First-principles data

* As vacancy near the pseudomorphic In₀.₅Ga₀.₅As/InP(001) interface, 3.7 Å into the In0.5Ga0.5As from interface 1, at a site bonded to 2 Ga + 2 In, Fermi level at the VBM of In0.5Ga0.5As, against grey As: HISS (remark: one site in one model; not converged with the cell's size; not checked against measurements) formation energy for a defect charge of -1 4.33 eV
* gas-phase dissociation ScCl2(NHtBu) → ScCl2 + NHtBu: B2GP-PLYP-D3(BJ)//ωB97X-D3(BJ) (remark: not checked against measurements) dissociation energy at 0 K 4.40 eV